DFT results

MACE-MPA-0 (machine-learned potential) gives Ir2Ni (space group P-3m1) a mean atomic volume of 13.5 Å³ per atom.
r2SCAN gives SrHfTeO6 (space group P312) a mean atomic volume of 14.7 Å³ per atom.